Within r2SCAN+rVV10//rev-vdW-DF2, solid Zr(C4H14NSi2)(OiPr)(C5H5)2 (C4H14NSi2 has SMILES C[SiH](C)[N-][SiH](C)C) (ordered model of a disordered molecular solid, P21/c symmetry, primitive-cell Z = 4) (remark: the same calculation in rev-vdW-DF2 missed its lab check on differences between like compounds) is found to have an electronic energy change on sublimation (no vibrational terms) of 123.8 kJ/mol and a heat of sublimation at 298 K (approximated as static energy − 2RT) of 118.8 kJ/mol.
GaN (P63mc) with Se on 1.39% of the N sites (6.1×10²⁰ cm⁻³) (periodic array of neutral dopants, at the undoped r2SCAN lattice, no spin-orbit coupling) was studied in LAK on r2SCAN geometries (remark: not checked against measurements), where its number of free electrons donated by each dopant atom equals 1.
an extra Ti atom on the surface of free-standing pentagonal monolayer PdS₂ was studied in HSE06 hybrid DFT (remark: such values missed their lab check), where its (0/1+) charge transition level above the VBM equals -0.17 eV, its donor ionization energy (0/1+) equals 2.36 eV, its (+1/0) charge transition level relative to the vacuum level equals -6.37 eV, its acceptor ionization energy (1-/0) equals 1.77 eV, its (1-/0) charge transition level below the CBM equals 0.42 eV and its (0/-1) charge transition level relative to the vacuum level equals -4.44 eV.
Ge on As's site in zinc-blende AlAs (F-43m) was studied in r2SCAN with HSE06 band edges (remark: this method missed its lab check), where its most positive stable charge state equals 1 e and its q_min (lowest stable charge state) equals -1 e.
The reaction [C6H5N]H* + Hf(NMe2)4 → [C6H5N]Hf(NMe2)3* + HNMe2 (Hf(NMe2)4 = tetrakis(dimethylamido)hafnium) at a full inhibitor layer of aniline (bound by aniline + OH* → C6H6N* + H2O; 4.3 per nm²) on amorphous InGaZnO₄ with 6.9 OH per 100 Å² of surface (supercell area 1.16 nm², p_gas = 10 Pa) was studied in transition-state theory on rev-vdW-DF2//r2SCAN+rVV10 (remark: not checked against measurements; a higher saddle may lie on the way; from a constrained structure, not a true saddle; one patch of a glass that a learned potential made; the slab has a lower form; with estimated vibrations), where its Arrhenius activation energy for reaction from the adsorbed state (250 °C) equals 3.16 eV, its base-10 logarithm of the unimolecular rate constant from the adsorbed state in s⁻¹ at 250 °C equals -20.8 and its log10 of the reaction probability per impingement at T = 250 °C equals -34.3.
Within HSE06-D3(BJ)//r2SCAN+rVV10, the reaction NiBr* + Cl* → Ni vacancy + NiClBr(g) at a top Ni atom (originally bonded to 5 Cl) on (101̄4) NiCl₂ surface (surface area of 1.44 nm² per cell) (remark: not checked against measurements) is found to have an E_des(etch product) of 3.33 eV.
Within TASK on r2SCAN+rVV10 geometries, 2H-stacked WS₂ (P63/mmc) in which niobium substitutes for 4.17% of the tungsten atoms (impurity density 7.7×10²⁰ cm⁻³) (bulk layered material, ordered neutral dopants, lattice constants fixed at pristine r2SCAN+rVV10 values, SOC neglected) (remark: not checked against measurements) is found to have an energy of the conduction valley at 0.25 of the way from K to H relative to the band edge (undoped host) of 0.022 eV and a change on doping in the energy of the conduction valley at 0.25 of the way from K to H relative to the band edge of 0.036 eV.
Within r2SCAN+rVV10, an F atom (bonded to S, and to Hf of the surface) of intact adsorbed SF6 on bare monoclinic HfO2(-111) (coverage 0.76 per nm²) is found to have a length of the F–S bond of 1.60 Å, a bond length between adsorbate F and surface Hf of 2.63 Å and a Δz above the uppermost heavy atom of the adsorbate-free surface of 1.4 Å.